| Compound | Space group | Functional | Remark | Formation energy per atom [eV atom⁻¹] | experiment |
|---|---|---|---|---|---|
| trigonal Li3AlGa2O6 | P-31m, no. 162 | HSE06 | - | -2.23 | - |
| trigonal Hg2Zn4SeTe5 | P3m1, no. 156 | r2SCAN | - | -0.44 | - |
| tetragonal Ti3Zn2In | P4/mmm, no. 123 | MACE-MPA-0 (machine-learned potential) | - | -0.17 | - |
| tetragonal BSi2P | I-42d, no. 122 | optB88-vdW | doubtful: it includes the strain energy of another functional's geometry | -0.18 | - |
| tetragonal ScZrCdZn | P4mm, no. 99 | PBEsol | - | -0.28 | - |
| tetragonal Ti4IrCu3 | P4mm, no. 99 | MACE-MPA-0 (machine-learned potential) | - | -0.28 | - |
| orthorhombic ordered Ta1.5Nb0.5Co | Fmm2, no. 42 | MS0 | - | -0.23 | - |
| Ca2ScIO6 | R3 | SevenNet-0 (machine-learned potential) | - | -2.24 | - |
| BeO | P42/mnm | RPA@r2SCAN | - | -3.05 | BeO (P63mc): formation enthalpy -145 kcal/mol (298 K) |
| orthorhombic Pd3Zn2Al | Cmmm, no. 65 | LDA | doubtful: it includes the strain energy of another functional's geometry | -0.68 | - |
| tetragonal CaTiPt2Sn | I-4m2, no. 119 | LDA | - | -0.82 | - |
| cubic Pb6SiO8 | F-43m, no. 216 | SCAN | doubtful: it includes the strain energy of another functional's geometry | -1.58 | - |
| rhombohedral ordered Ba0.5Ca0.5F | R-3m, no. 166 | LDA | - | -3.05 | - |
| V7Cr | P-4m2 | SevenNet-0 (machine-learned potential) | - | -0.05 | - |
| BeCdSi2As4 | I-4 | HSE06 | - | -0.21 | - |
| orthorhombic Ca3MgF8 | Immm, no. 71 | PBEsol | - | -3.78 | - |
| rhombohedral InAlO3 | R3m, no. 160 | PBEsol | - | -2.37 | - |
| Hf3ZrN2S2 | P3m1 | HSE06 | doubtful: it includes the strain energy of another functional's geometry | -1.62 | - |
| trigonal ordered Ba0.5Sr0.5CuAs | P-3m1, no. 164 | PBEsol | - | -0.79 | - |
| Cu3TaS2Te2 | Cmm2 | LDA | doubtful: it includes the strain energy of another functional's geometry | -0.36 | - |
| monoclinic ordered Zr0.5Ti0.5MoS4 | Cm, no. 8 | rVV10 | - | -1.09 | - |
| monoclinic WPtS3Se | Cm, no. 8 | optB88-vdW | - | -0.42 | - |
| orthorhombic RbBa2TaO5 | Immm, no. 71 | HSE06 | - | -2.73 | - |
| tetragonal ZrPd2Zn | I4/mmm, no. 139 | MACE-MPA-0 (machine-learned potential) | - | -0.67 | - |
| Mg2Cd3S2Te3 | Imm2 | r2SCAN | - | -0.88 | - |
| triclinic CsSiTe3 | P-1, no. 2 | HSE06 | - | -0.55 | - |
| orthorhombic ordered Cd0.5Zn0.5S0.25Se0.75 | Amm2, no. 38 | r2SCAN | - | -0.81 | - |
| cubic NiV | Pm-3m, no. 221 | vdW-DF2 | - | 0.00 | - |
| rhombohedral CuNO3 | R-3c, no. 167 | MACE-MPA-0+D3(BJ) (machine-learned potential) | - | -0.40 | - |
| tetragonal Mn2Bi | P4/nmm, no. 129 | SevenNet-l3i5 (machine-learned potential) | not the ground state | 0.25 | - |
| CaZrP2O8 | C2/m | rMS-RPBEl | - | -2.71 | - |
| tetragonal Mg2Sc2Ir4B | I4/mmm, no. 139 | LDA | doubtful: it includes the strain energy of another functional's geometry | -0.67 | - |